First-principles data

| Crystal | Symmetry | System | Functional | Density of states within about 0.4 eV of the Fermi level [states/eV per atom] |
|---|---|---|---|---|
| Pd7WAl16 | No. 123 | far configuration | vdW-DF3-opt1 | 0.408 |
| Ta2WMo5N8 | No. 156 | Bi dopant on a Mo site (site 2 of 5), 20% Bi-doped | r2SCAN meta-GGA | 0.403 |
| Cu5Ge | No. 65 | neutral Cu-on-Ge antisite defect, supercell of 36 atoms | r2SCAN meta-GGA | 0.308 |
| LaPd4ZnAl2 | No. 166 | In dopant on a Zn site, 1/4 substitution | r2SCAN meta-GGA | 0.435 |